DFT results

## diffusion of the pair of substitutional Co and a vacancy on Al sites along the Σ3 (111)[1-10] symmetric tilt grain boundary in CsCl-type IrAl
r²SCAN results
remark: not checked against measurements; the defect probably lies lower away from the boundary; its electronic state is unsure
minimum migration barrier over directions, relative to the bulk value: -1.69 eV
migration barrier in the easiest direction minus the bulk's, plus the segregation energy: 0.60 eV

## diffusion of the pair of substitutional Cu and a vacancy on Ta sites along the (10-12) twin boundary in WC-type TaN
r²SCAN results
remark: not checked against measurements; the defect probably lies lower away from the boundary; not relaxed in its magnetic state
minimum migration barrier over directions, relative to the bulk value: 0.60 eV
migration barrier in the easiest direction minus the bulk's, plus the segregation energy: -0.80 eV

## diffusion of the interstitial B along the Σ5 (310)[001] symmetric tilt grain boundary in fluorite NiSi2
GGA-PBEsol results
remark: not checked against measurements; a path might leave an antisite behind; some host atoms leave their sites in the lowest form
minimum migration barrier over directions, relative to the bulk value: 1.54 eV
migration barrier in the easiest direction minus the bulk's, plus the segregation energy: -1.65 eV

## diffusion of the pair of substitutional Cl and a vacancy on Cu sites along the Σ5 (310)[001] symmetric tilt grain boundary in θ-CuAl2
GGA-PBEsol results
remark: not checked against measurements; a path might leave an antisite behind; the defect's lowest form includes an antisite, and might come apart; a lower path may exist
minimum migration barrier over directions, relative to the bulk value: 0.21 eV
migration barrier in the easiest direction minus the bulk's, plus the segregation energy: -0.81 eV